At the r2SCAN meta-GGA level, Y3Ni2Ag3 (P-62m) shows a lattice constant a of 7.183 Å, a lattice constant c of 3.635 Å, a density of 7.236 g/cm³, a mean distance to the nearest neighbour of 2.825 Å, a shortest distance from Ni to its first shell of neighbours of 2.824 Å and a longest distance from Ni to its first shell of neighbours of 2.826 Å.